{"formula": "wurtzite aluminum nitride", "case": "Ti substitutional on Al paired with an interstitial H atom (Ti_Al–Hᵢ), charge -1, spin 1/2, about Cs symmetry, nucleus: H with 1 Ti at 1.73 Å and 2 Al at 1.79 Å, part of the defect, 1.73 Å from the atom with the most spin", "xc": "HSE06 hybrid DFT", "eigenvalue of A(¹H) closest to zero [MHz]": 2.41, "¹H principal hyperfine coupling constant (intermediate in magnitude) [MHz]": -30.5, "¹H principal hyperfine coupling constant (largest in magnitude) [MHz]": -39.8}
{"formula": "zinc-blende GaP", "sg": "F-43m", "case": "vacancy of P next to interstitial H, charge +1, spin 1/2, about Cs symmetry, nucleus: H with 1 Ga at 1.60 Å, part of the defect, 2.79 Å from the atom with the most spin", "xc": "HSE06 hybrid DFT", "remark": "this charge is never the stable one", "eigenvalue of A(¹H) closest to zero [MHz]": 30.6, "¹H principal hyperfine coupling constant (intermediate in magnitude) [MHz]": 31.8, "¹H principal hyperfine coupling constant (largest in magnitude) [MHz]": 48.9}
{"formula": "HfSiO4", "sg": "I41/amd", "case": "Y on Hf's site next to interstitial H, charge +1, spin 1/2, about C1 symmetry, nucleus: H with 1 O at 0.99 Å and 1 Y at 2.62 Å, part of the defect, 2.61 Å from the atom with the most spin", "xc": "HSE06 hybrid DFT", "eigenvalue of A(¹H) closest to zero [MHz]": -1.81, "¹H principal hyperfine coupling constant (intermediate in magnitude) [MHz]": -3.69, "¹H principal hyperfine coupling constant (largest in magnitude) [MHz]": 5.68}